compound  theory  remark  rate per path of hopping on the terrace (25 °C) [s⁻¹]  rate per path of hopping on the terrace (100 °C) [s⁻¹]  rate per path of hopping on the terrace (250 °C) [s⁻¹]  rate per path of hopping on the terrace (400 °C) [s⁻¹]
a single Cu adatom at a close-packed step of Ag(100)  transition-state theory on PBEsol with r2SCAN+rVV10's prefactor  the same calculation in r2SCAN+rVV10 missed its lab check on barriers  5.6  1300  670000  2.1e+07